When Sc5CSe5 (space group No. 12) is calculated with DFT (r2SCAN), the mean Bader charge on scandium atoms is 1.74 e, the mean Bader charge on carbon atoms is -2.21 e and the mean Bader charge on selenium atoms is -1.30 e.
We ran DFT (r2SCAN) on Sc2Co5SiB2 (space group No. 127) and found that its mean Bader charge on scandium atoms is 1.53 e, its mean Bader charge on cobalt atoms is -0.39 e, its mean Bader charge on silicon atoms is 0.03 e and its mean Bader charge on boron atoms is -0.57 e.
We ran DFT (r2SCAN) on Pd2InAl (space group P4/mmm) and found that its mean Bader charge on palladium atoms is -1.21 e, its mean Bader charge on indium atoms is 0.51 e and its mean Bader charge on aluminum atoms is 1.90 e.
When Zr6GaP2 (zirconium gallium phosphide) (space group No. 189) is calculated with DFT (r2SCAN), the mean Bader charge on zirconium atoms is 0.97 e, the mean Bader charge on gallium atoms is -1.85 e and the mean Bader charge on phosphorus atoms is -1.98 e.
We ran DFT (r2SCAN) on the La-Co-Ir compound La12Co2Ir5 (space group No. 12) and found that its mean Bader charge on lanthanum atoms is 1.14 e, its mean Bader charge on cobalt atoms is -1.37 e and its mean Bader charge on iridium atoms is -2.19 e.
We ran DFT (r2SCAN) on the Ba-In compound Ba7In13 (space group No. 164) and found that its mean Bader charge on barium atoms is 1.12 e and its mean Bader charge on indium atoms is -0.60 e.
We ran DFT (r2SCAN) on AgCu2TeSe (space group P21/m) and found that its mean Bader charge on silver atoms is 0.23 e, its mean Bader charge on copper atoms is 0.33 e, its mean Bader charge on tellurium atoms is -0.29 e and its mean Bader charge on selenium atoms is -0.59 e.
We ran DFT (r2SCAN) on La2RuIrB2N2 (space group P-4m2) and found that its mean Bader charge on lanthanum atoms is 1.78 e, its mean Bader charge on ruthenium atoms is -0.26 e, its mean Bader charge on iridium atoms is -0.79 e, its mean Bader charge on boron atoms is 0.74 e and its mean Bader charge on nitrogen atoms is -2.00 e.
When Eu4Ir (space group I41/amd) is calculated with DFT (r2SCAN), the mean Bader charge on europium atoms is 0.62 e and the mean Bader charge on iridium atoms is -2.48 e.
When the Ca-La-Y compound CaLaY4 (space group No. 12) is calculated with DFT (r2SCAN), the mean Bader charge on calcium atoms is 1.01 e and the mean Bader charge on lanthanum atoms is -0.29 e.
We ran r2SCAN+rVV10 on Y6Bi3SbSe2 (space group C2/m) and found that its mean Bader charge on yttrium atoms is 1.71 e, its mean Bader charge on bismuth atoms is -1.74 e, its mean Bader charge on antimony atoms is -1.88 e and its mean Bader charge on selenium atoms is -1.58 e.
We ran DFT (r2SCAN) on HfZn4 (space group Imma) and found that its mean Bader charge on hafnium atoms is 1.38 e and its mean Bader charge on zinc atoms is -0.35 e.
We ran DFT (r2SCAN) on calcium molybdate (space group No. 12) and found that its mean Bader charge on calcium atoms is 1.66 e, its mean Bader charge on molybdenum atoms is 2.73 e and its mean Bader charge on oxygen atoms is -1.10 e.
When RhOF (space group No. 4) is calculated with DFT (r2SCAN), the mean Bader charge on rhodium atoms is 1.52 e, the mean Bader charge on oxygen atoms is -0.87 e and the mean Bader charge on fluorine atoms is -0.65 e.
We ran r2SCAN+U on MnPuF6 (space group Fm-3m) and found that its mean Bader charge on manganese atoms is 1.75 e, its mean Bader charge on plutonium atoms is 2.75 e and its mean Bader charge on fluorine atoms is -0.75 e.
When FeCoP2 (iron cobalt phosphide) (space group No. 11) is calculated with DFT (r2SCAN), the mean Bader charge on iron atoms is 0.34 e, the mean Bader charge on cobalt atoms is 0.23 e and the mean Bader charge on phosphorus atoms is -0.29 e.